First-principles data

Crystal & Symmetry & Method & Remark & Formation energy [eV/atom] \\
\hline
BaSrHf2O6 & Cmmm & MACE-MPA-0 (machine-learned potential) & - & -3.5 \\
LiCu2P2 & I4/mmm, no. 139 & PBE+D3(BJ) & - & -0.3 \\
PbHgO2 & Pmma, no. 51 & revPBE & doubtful: it relaxed to a cell whose proportions differ from the given one's by over 8% & -0.6 \\
MgCdTe2 & P-4m2, no. 115 & PBE+D3(BJ) & - & -0.6 \\
Ti2P2As3Cl3 & Cm, no. 8 & r²SCAN & doubtful: it includes the strain energy of another functional's geometry & -0.7 \\
Mg2CuZnO4 & P4/mmm, no. 123 & GGA-PBEsol & - & -1.9 \\
TaVO4 & P-42_1m, no. 113 & LDA & doubtful: it includes the strain energy of another functional's geometry & -3.1 \\
LaLuNb2O8 & C2, no. 5 & LDA & - & -3.5 \\